Computed values

Formula  Space group  Theory  Result
InGaGeF$_6$  P3m1  HSE06 hybrid DFT  calculated band gap E$_g$ 4.24 eV
FePt$_2$O$_6$  P-31m  r2SCAN meta-GGA  fractional change in magnetic moment per fractional change in volume 0.29; bulk modulus (K) 184 GPa